Calculated properties

Q: What does DFT-r2SCAN give for Ba2NiCd [R3m]?
A: The formation energy is -0.1 eV/atom.

Task: estimate the DFT-PBEsol result for Si6CGe5 [C2].
Answer: formation energy 0.1 eV/atom

Task: estimate the DFT-HSE06 result for HgSnGaF6 [P3] (remark: doubtful: it includes the strain energy of another functional's geometry).
Answer: formation energy -2.1 eV/atom

Q: What does DFT-PBEsol give for V2Os3 [I4/mmm]?
A: The formation energy is -0.1 eV/atom.

Q: What does MACE-MPA-0 (machine-learned potential) give for Pd2Mg3 [P-3m1]?
A: The volume is 19 Å³/atom.

Q: What does MACE-MPA-0 (machine-learned potential) give for Cd5S3SeTe [R3m]?
A: The formation energy is -0.6 eV/atom.

Q: What does r²SCAN+D3(BJ)-ATM give for Pd3Rh [Pm-3m]?
A: The volume is 14 Å³/atom.

Q: What does DFT-r2SCAN give for In3Au6BiSb2 [P1]?
A: The density of states within about 0.4 eV of the Fermi level is 0.369 states/eV per atom and the highest zone-centre vibration of the computed cell is 134.8 cm⁻¹.

Task: estimate the PET-OMAD-S (machine-learned potential) result for BaSrAl4S4Se4 [C222] (at 4 GPa).
Answer: lowest optical phonon at the zone centre (negative if imaginary) 23.45 cm⁻¹

Task: estimate the DFT-PBEsol result for Mg3CuAg2 [P4/mmm] (in the Mg3AuAg2 lattice).
Answer: phonon-limited resistivity at 300 K 5 μΩ cm

Task: estimate the PET-OMAD-S (machine-learned potential) result for ordered In0.5Al0.5P [I-42d].
Answer: volume 23 Å³/atom

Q: What does DFT (LDA) give for AgF3 [R-3c] (in the CuF3 lattice) (remark: doubtful: it relaxed to a cell whose proportions differ from the given one's by over 8%)?
A: The highest zone-centre vibration of the computed cell is 621.1 cm⁻¹.